Computed values

| Crystal | Space group | System | Functional | D(E) averaged from about 0.2 eV below to about 0.2 eV above EF [states/eV per atom] |
|---|---|---|---|---|
| NbWMo | Fmm2, No. 42 | (100) slab, film 4.8 angstroms in thickness | GGA-PBEsol | 1.412 |